First-principles data

With r2SCAN+rVV10, we obtain for the reaction MeOH → OMe* + H* (dissociative adsorption) on bare InP film surface, (110) orientation (cell cross-section 1.47 nm² parallel to the surface) (remark: not checked against measurements) a reactant adsorption energy (negative if bound) of -1.02 eV and a product energy referenced to the separated reactants of -0.48 eV.
Calculations on diffusion of the pair of substitutional Cl and a vacancy on Si sites along the coincidence interface of Si-terminated NiSi2(111) with Ti-terminated TiN(111) (7:12 lattice match, 10.9° rotation, strains of -2.8% and -2.8% in TiN) with DFT-PBEsol (remark: the same calculation in r2SCAN missed its lab check; an idealized interface) yield a migration barrier Em, [-101] direction of 2.30 eV, a migration barrier Em, [1-21] direction of 2.30 eV, a migration barrier along the easiest direction, referenced to bulk of 0.70 eV and a migration barrier in the easiest direction minus the bulk's, plus the segregation energy of -0.19 eV.
With HSE06 on r2SCAN geometries, we obtain for ZnO (P63mc) with Re on 2.78% of the Zn sites (1.2×10²¹ cm⁻³) (periodic array of neutral dopants, at the undoped r2SCAN lattice, site symmetry 1, no spin-orbit coupling) (remark: not checked against measurements; another form is close in energy, and other methods may prefer it) a centroid of the second-lowest minority-spin Re d band in the conduction band, measured from the valence band maximum of 5.65 eV, an onset of the second-lowest minority-spin Re-d level in the conduction band above E_VBM of 5.53 eV, a top of the second-lowest minority-spin Re d level in the conduction band above the valence band edge of 5.87 eV, a filling of the second-lowest minority-spin Re d level in the conduction band of 0.0 % and a Re site share of the second-lowest spin-minority Re d resonance in the conduction band of 44 %.
Calculations on a substitutional arsenic impurity at the gallium site in cubic GaP (charge -1, spin 1/2, about C3v symmetry, nucleus: P with 3 Ga at 2.32 Å, 3.17 Å from the atom with the most spin) with DFT-HSE06 (remark: the isotropic part lacks core polarization) yield an isotropic ³¹P hyperfine coupling constant of 110 MHz and an anisotropic part of the ³¹P hyperfine tensor, (A∥ − a_iso)/2 of 5.93 MHz.
With r2SCAN+rVV10, we obtain for the reaction Si-Si + NH3 → Si-NH2 + H-Si of one molecule with one Si-Si bond in amorphous SiOₓ with x = 1.75 (modelled as Si40O70) (at one 2.3 Å bond picked for a low product, with the attacked Si bonded to 3 O and 1 Si, and the leaving Si to 3 O and 1 Si at angles of 110°, 110° and 111° to the bond) (remark: barely checked against measurements; the glass is a bond-switching model; other bonds change too; probably about 0.2 eV too low, to judge by coupled cluster on molecules) an energy of the transition state with respect to the separated reactants (free molecule and glass) of 2.16 eV and a transition-state energy above the molecule's lowest state beside the bond of 2.27 eV.
Calculations on the band of the Si-O stretch of O bonded to Hf and Si (mixed with the Hf-O stretch of O bonded to Hf and Si; one mode per cell) at the reacting site after the step Hf-O-H* + ZnEt2 → Hf-O-ZnEt* + C2H6 (earlier: HfCl4 binds at O-H and loses Cl as HCl, then H2O replaces the grafted group's Cl with OH, releasing HCl (three times)) on α-cristobalite SiO2(101) with a single-silanol density of 4.9 nm⁻² (cell covering 1.6 square nanometres) with DFT-PBEsol (remark: such values missed their lab check in r2SCAN+rVV10; another conformer than in r2SCAN+rVV10; the product may have lower forms) yield a harmonic frequency of 1015 cm⁻¹.
Calculations on the dissociation of adsorbed HCOOH into CHOH* and O* on Ru(0001) bearing 1.3 2,4-dimethylpentadienyl per nm² (1.59 nm² cell, dmpd: 2,4-dimethylpentadienyl) with r2SCAN+rVV10//rev-vdW-DF2 (remark: the same calculation in rev-vdW-DF2 missed its lab check on clean surfaces' barriers) yield a barrier height from the adsorbed reactant to the transition state of 0.61 eV.
With DD-r2SCAN, we obtain for a defect pair of a substitutional silicon impurity and hydrogen at an interstitial site in cubic diamond (C) (spin state with total moment 1 μB for defect charge 0 and 0 μB for defect charge -1, metastable form of the defect at charge 0) (remark: the pair isn't bound at some charges; such values missed their lab check) a vertical emission energy for radiative capture of an electron by the defect in charge state 0 of 1.74 eV, an E_abs for electron photoemission to the conduction band from q = -1 (vertical) of 2.55 eV, a vertical emission energy for recombination of a valence band hole with the defect in charge state -1 of 3.04 eV and a vertical optical ionization energy, hole to the valence band, initial charge state 0 of 3.85 eV.
Calculations on a bilayer of MoSiGeN4 (N-Ge-N-Mo-N-Si-N from the bottom) on WSi2N4 in AbBcBbA AcCbCcA stacking (sites labeled bottom to top, uppercase for anions and lowercase for cations, strained to the same lattice parameter) with r2SCAN+rVV10 (remark: not checked against measurements) yield a stacking energy relative to AbBcBbA BaAcAaB of 85.20 meV per unit cell, a distance from the top atomic plane of the lower layer to the bottom atomic plane of the upper layer of 3.416 Å and a change in electrostatic potential from the bottom vacuum to the top vacuum of 566.1 mV.
With r2SCAN+rVV10, we obtain for the band of the antisymmetric Ta-N stretch of NH bonded to three Ta (mixed with the skeletal bend at NH bonded to three Ta; the higher in wavenumber of 2 such; 7 modes per cell) on θ-TaN(0001), with a full layer of NH in the places of the next N (cell covering 0.9 square nanometres) (remark: not checked against measurements; an idealized termination) an infrared band strength per cell for out-of-plane polarisation of 0.0 km/mol.
Calculations on a substitutional technetium impurity at the titanium site in antiferrodistortive SrTiO3 (charge -1, spin 1, about C2h symmetry, nucleus: Tc with 6 O at 1.98 to 2.02 Å, part of the defect and with the most spin) with r2SCAN on HSE06 geometries (remark: not checked against measurements; some of the distortion may be the host's own) yield a quadrupole coupling constant CQ of ⁹⁹Tc of -11.9 MHz.
Calculations on a Ge dangling bond (backed by two Si and one Ge) near the interface of SiO2 on relaxed Si0.5Ge0.5(001) (0.9 Å into the Si0.5Ge0.5 from interface 1, total charge 0, reaction: Ge-H + H′2 → Ge-H′ + HH′) with DFT-HSE06 (remark: one path at one site in one model; this method missed its lab check) yield an initial-state energy relative to the isolated neutral passivated site and gas-phase H2 of 0.06 eV and an EFS relative to isolated neutral passivated site + H2(g) of 0.06 eV.